crystal & symmetry & system & theory & remark & computed E_g [eV] \\
\hline
Ca6PSbCl6 & P4/mmm & in the Ca6PAsCl6 lattice & PBE & - & 1.6 \\
MgAgCd2 & Fm-3m & - & SCAN & - & 0.0 \\
ordered Sn0.75Si0.25O2 & Cmmm & uniaxial strain ε = +3% along [001] & AM05 & - & 0.7 \\
KFe2S6 & Fd-3m & P = 8 GPa & TPSS & not the ground state & 0.0 \\
Pb2SiSe4 & P21/c & -0.75% biaxial strain in the (001) plane & HSE06@PBE & - & 1.9 \\
Sc4IrCuAl2 & R-3m & (0001)-plane biaxial strain: +0.5% & PBEsol & - & 0.0 \\
Pt2GeNi & Pmn21 & - & PBE & - & 0.0 \\
CoNiCu2 & Imm2 & uniaxial strain ε = +1.5% along [001] & PBE & - & 0.0 \\